| Compound | Space group | System | expt. | Functional | Remark | Result |
|---|---|---|---|---|---|---|
| monoclinic Zr2TiRuN4 | #11 | neutral Ti-on-Zr antisite defect (Ti_Zr) (site 1 of 2), 32-atom supercell | - | r²SCAN | - | density of electronic states g(E) within roughly 0.4 eV on either side of the Fermi level 0.258 states/eV per atom |
| rhombohedral Pt3Cu4Al | #160 | - | - | PET-OMAD-S (machine-learned potential) | - | cell volume per atom 13.3 Å³/atom |
| rhombohedral HgInPSe | #160 | (11-20) surface, t_film = 12.6 Å | - | HSE06 | - | calculated lowest direct bandgap 1.357 eV |
| tetragonal BaIr2B2 | #139 | (101) surface, t_film = 3.7 Å | - | PBEsol | - | work function φ 4.41 eV |
| CrAg8 | I4/mmm | - | - | r²SCAN | - | net magnetic moment μ 0.50 Bohr magnetons per atom |
| monoclinic Bi3InS6 | #11 | (010) surface, t_film = 4.0 Å | - | r²SCAN | - | calculated lowest direct bandgap 1.688 eV |
| A15 triniobium aluminide | - | Ag on the Nb site (Ag_Nb), substituted fraction x = 1/24 | - | r²SCAN | - | lattice constant a 5.181 Å; mean dopant–neighbour distance over the 14 closest atoms 3.041 Å; lattice volume change on a per-atom basis -0.086 % |
| monoclinic calcium metaniobate (CaNb2O6) | #12 | - | - | HSE06 | - | conduction-band effective mass 1.16 m_0 |
| trigonal germanium telluride (GeTe) | #156 | 2D slab, 3L | GeTe (R3m): electron affinity = 4.2 eV (2e+20 carriers per cm³, from Al-Al2O3-GeTe junction, tunnelling) | r²SCAN | doubtful | CBM depth below vacuum 4.37 eV |
| LaScSn6 | P4/mmm | - | - | r²SCAN | - | density of electronic states g(E) within roughly 0.4 eV on either side of the Fermi level 0.518 states/eV per atom |
| Ba3CrN3 | P63/m | B substituting for N, 1 in 12 | - | PBEsol | - | energy of substitution 3.85 eV |
| cubic Ti4As3 | #220 | Sc on the Ti site (Sc_Ti), substituted fraction x = 1/16 | - | AM05 | - | density of electronic states g(E) within roughly 0.4 eV on either side of the Fermi level 0.782 states/eV per atom |
| scheelite cerium niobate | - | (001) surface, t_film = 5.6 Å | - | TASK | - | net magnetic moment μ 0.17 Bohr magnetons per atom |
| SrNiGeN | P4/nmm | (100) surface, 5.6 Å film | - | r²SCAN | - | mean nearest-neighbour distance 2.098 Å; geometric slab thickness excluding atomic radii 4.178 Å; closest atom–atom distance 1.773 Å |
| rhombohedral GeHfO3 | #160 | Ag on the Ge site (Ag_Ge), substituted fraction x = 1/7 | - | r²SCAN | - | cell spin magnetic moment 1 μB; maximum spin magnetic moment on a single atom 0.054 μB |
| tetragonal Sc2Ag3 | #139 | neutral Sc-on-Ag antisite defect (Sc_Ag) (next to 6 Ag and 8 Sc), 25-atom simulation cell, Sc-rich chemical potentials | - | LDA | doubtful: it includes the strain energy of another functional's geometry | E_f 0.36 eV |
| Ti2Ir | I4/mmm | - | - | LDA | - | calculated energy gap 0.00 eV |
| orthorhombic PtAu4Ag | #36 | (010) surface, t_film = 14.8 Å | - | LDA | doubtful: it includes the strain energy of another functional's geometry | surface energy 1.35 J m⁻² |
| trigonal MgPb3Sn2Se6 | #156 | neutral Sn vacancy (V_Sn) (site 1 of 2), 36 atoms per supercell, pure elements as reference | - | LDA | doubtful: it includes the strain energy of another functional's geometry | E_f 1.55 eV |
| orthorhombic Mg2ZnSSe2 | #36 | Sb on the Se site (Sb_Se), substituted fraction x = 1/16 | - | r²SCAN | - | cell spin magnetic moment 1 μB; maximum spin magnetic moment on a single atom 0.292 μB |
| tetragonal NiNbGe2 | #129 | - | - | PET-OMat-S (machine-learned potential) | - | E_form -0.36 eV per atom |
| tetragonal VAu6Ag | #123 | neutral Au-on-vanadium antisite defect (Au_V), 32 atoms per supercell, pure elements as reference | - | MACE-MPA-0 (machine-learned potential) | - | E_f -0.36 eV |
| trigonal niobium monosulfide (NbS) | #156 | Ga on the Nb site (Ga_Nb), substituted fraction x = 1/18 | - | HSE06 | - | density of electronic states g(E) within roughly 0.4 eV on either side of the Fermi level 0.493 states/eV per atom |
| cubic Pt2Al | #225 | Cu on the Pt site (Cu_Pt), substituted fraction x = 1/16 | - | r2SCAN+SOC | - | density of electronic states g(E) within roughly 0.4 eV on either side of the Fermi level 0.264 states/eV per atom |